DFT results

At the r²SCAN+rVV10 level, a slab model of the orthorhombic Pca21 HfO2 (111) surface (free-standing, 8 cation layers) (polar axis c, with 4 H2O taken up on each face and 1 × (H⁺ taken off on the positive face and H⁺ added on the negative face) per 45 Å² cell) (remark: not checked against measurements; some molecules are loosely bound and turn easily; sensitive to the arrangement of H) shows a vacuum level difference between the polar faces (positive minus negative) of 1.19 eV and a Δ(E_vac − E_VBM) relative to the bare film (bulk VBM, mean of the two faces) of -1.68 eV.
At the r²SCAN on r²SCAN+rVV10 geometries level, a free-standing (011) film of 8 cation layers cut from polar orthorhombic (Pca21) Hf0.5Zr0.5O2 (polar axis c, Hf and Zr in alternate planes, 1×2 cell, with 1 × (OH⁻ added on the positive face and H⁺ added on the negative face) per 75 Å² cell) (remark: not checked against measurements; sensitive to the arrangement of H) shows a vacuum level difference between the polar faces (positive minus negative) of -0.64 eV.
At the r²SCAN on r²SCAN+rVV10 geometries level, a slab model of the orthorhombic Pca21 ZrO2 (011) surface (free-standing, 8 cation layers) (polar axis c, with 2 × (O replaced by 2 F) on each face per 38 Å² cell) (remark: not checked against measurements; it may have no barrier to the lower form; only metastable) shows a vacuum level difference between the polar faces (positive minus negative) of -1.45 eV.